Simulation summary

| Compound | Symmetry | System | Method | Remark | Result |
|---|---|---|---|---|---|
| Cu2 La1 Zn4 (101) | #139 | 8.0 Å thick layer | HSEsol | - | density of states within about 0.2 eV of the Fermi level 0.449 states/eV per atom |
| ZnAl3 | - | (110) film, about 8 Å thick ({100} on the underlying cubic axes), with In for the outermost Al | LDA | doubtful | density of states within about 0.2 eV of the Fermi level 0.468 states/eV per atom |
| TaRh2 | I41/amd | (001) surface, 12.0 Å film | r2SCAN | - | density of states within about 0.2 eV of the Fermi level 0.531 states/eV per atom |
| RuRh2Co2Al5 | Cm | (010) surface, 6.2 Å film | r2SCAN | - | density of states within about 0.2 eV of the Fermi level 0.599 states/eV per atom |
| Ta2NbWC3 | R3m | (11-20) surface, 6.2 Å film | optPBE-vdW | - | density of states within about 0.2 eV of the Fermi level 0.607 states/eV per atom |
| Sb4 Se3 Te3 (100) | #71 | 8.5 Å thick layer | LDA | doubtful | density of states within about 0.2 eV of the Fermi level 0.379 states/eV per atom |
| Al2 C1 Fe2 La2 (010) | #12 | 4.2 Å thick layer | LDA | - | density of states within about 0.2 eV of the Fermi level 0.785 states/eV per atom |
| Cu1 Ir1 | - | (100)-cut slab, approximately 11 Å thick, {111} in cubic notation, with platinum replacing the outermost copper | r2SCAN | - | density of states within about 0.2 eV of the Fermi level 1.095 states/eV per atom |
| Hf2Pt3Pd | - | (110) film, about 7 Å thick, with Ni for the outermost Pd | HSE06 | - | density of states within about 0.2 eV of the Fermi level 0.280 states/eV per atom |
| Au5 Ti3 (110) | #123 | 7.2 Å thick layer | r2SCAN | - | density of states within about 0.2 eV of the Fermi level 0.729 states/eV per atom; spin polarisation near the Fermi level 11.98 %; largest spin moment on one atom 1.054 μB |
| Bi1 In1 Rh1 (110) | #216 | 16.0 Å thick layer | HSE06 | - | density of states within about 0.2 eV of the Fermi level 0.383 states/eV per atom |
| Co1 Ni2 Se4 | #12 | - | PBEsol | - | density of states within about 0.2 eV of the Fermi level 0.628 states/eV per atom |
| La3 Ni1 Si3 | #44 | - | LDA | - | density of states within about 0.2 eV of the Fermi level 0.841 states/eV per atom |
| Li1 Se2 Zr1 (11-20) | #164 | 11.0 Å thick layer | r2SCAN | - | density of states within about 0.2 eV of the Fermi level 0.375 states/eV per atom |
| Al2 Co3 Ti5 (110) | #123 | 8.1 Å thick layer | r2SCAN | doubtful: two programs disagree under PBEsol | density of states within about 0.2 eV of the Fermi level 0.704 states/eV per atom |
| MnAlB | C2/m | (010) surface, 7.3 Å film | r²SCAN+rVV10 | - | density of states within about 0.2 eV of the Fermi level 0.373 states/eV per atom; spin polarisation near the Fermi level -49.86 %; largest spin moment on one atom 2.842 μB |
| Ba2AgSi | R3m | (11-20) surface, 4.6 Å film | r2SCAN | doubtful | density of states within about 0.2 eV of the Fermi level 0.666 states/eV per atom |
| Ba8 Ca1 (100) | #139 | 12.8 Å thick layer | HSE06 | doubtful: the cells may differ in a second way, such as a distortion that only some of them made, so their differences needn't come from the stated change | density of states within about 0.2 eV of the Fermi level 1.346 states/eV per atom |
| Au2 Mg1 Mn1 | #225 | - | r2SCAN | - | density of states within about 0.2 eV of the Fermi level 0.357 states/eV per atom; mean Fermi velocity 10.32 10⁵ m/s; spin polarisation near the Fermi level -26.23 %; largest spin moment on one atom 4.308 μB |
| Nb2 Ta8 Zr1 (001) | #12 | 14.3 Å thick layer | MVS | - | density of states within about 0.2 eV of the Fermi level 1.084 states/eV per atom |
| ScZr5Ru4 | P4/mmm | (110) surface, 9.2 Å film | r2SCAN | - | density of states within about 0.2 eV of the Fermi level 0.839 states/eV per atom |
| MnFe2Co3 | Cmmm | (010) surface, 8.0 Å film | LDA | - | density of states within about 0.2 eV of the Fermi level 1.280 states/eV per atom; spin polarisation near the Fermi level -27.25 %; largest spin moment on one atom 3.159 μB |
| Mg2 Si1 Sn1 Sr1 (100) | #107 | 6.9 Å thick layer | PBEsol | - | density of states within about 0.2 eV of the Fermi level 0.579 states/eV per atom |
| Cr4 Ru1 | - | (100)-cut slab, approximately 10 Å thick, {210} in cubic notation, with tantalum replacing the outermost chromium | r2SCAN | doubtful | density of states within about 0.2 eV of the Fermi level 0.592 states/eV per atom; spin polarisation near the Fermi level -18.37 %; largest spin moment on one atom 2.906 μB |
| Au1 Cu1 Pd6 Sn4 (10-10) | #164 | 3.9 Å thick layer | r2SCAN | - | density of states within about 0.2 eV of the Fermi level 0.457 states/eV per atom |
| Co3 Mn4 Ni1 | #139 | - | r2SCAN | - | density of states within about 0.2 eV of the Fermi level 0.699 states/eV per atom; spin polarisation near the Fermi level 84.42 %; largest spin moment on one atom 3.284 μB |
| PtCu6 | R-3m | (10-11) surface, 3.5 Å film | optB88-vdW | doubtful | density of states within about 0.2 eV of the Fermi level 0.265 states/eV per atom |
| La1 O6 Os1 Rb2 (110) | #225 | 12.1 Å thick layer | HSE12s | - | density of states within about 0.2 eV of the Fermi level 0.379 states/eV per atom |
| Mn1 Ni3 (0001) | #194 | 4.0 Å thick layer | HISS | doubtful | density of states within about 0.2 eV of the Fermi level 0.277 states/eV per atom; spin polarisation near the Fermi level -9.89 % |
| Ag2 In1 Zr1 (110) | #225 | 4.7 Å thick layer | r²SCAN+SOC | - | density of states within about 0.2 eV of the Fermi level 0.779 states/eV per atom |
| Co1 Ga2 Ti1 | - | (001)-cut slab, thickness: approx. 9 Å, indexing: ordered cell | PBEsol | - | density of states within about 0.2 eV of the Fermi level 0.490 states/eV per atom |
| Na1 Po1 Se2 (101) | #141 | 16.0 Å thick layer | LDA | doubtful | density of states within about 0.2 eV of the Fermi level 0.318 states/eV per atom |